Simulation summary

Compound; System; Functional; Remark; Log10 of the permeability in mol/(m s Pa) (that cell's, dilute gas, 200 °C); Log10 of the permeability in mol/(m s Pa) (that cell's, dilute gas, 400 °C); Log10 of the permeability in mol/(m s Pa) (that cell's, dilute gas, 900 °C)
amorphous SiO2 of ordinary density, built by bond switching; one HF molecule, at one cell's bottleneck, in a ring of 7 Si and 7 O atoms, centred 2.38 Å from the nearest atom of the undisturbed glass, closest contact H to O 1.57 Å; transition-state theory on r²SCAN+rVV10; "not checked against measurements; the glass is a bond-switching model; uncertain by an order of magnitude or more; a real film may be far more permeable"; -13.8; -14.2; -14.4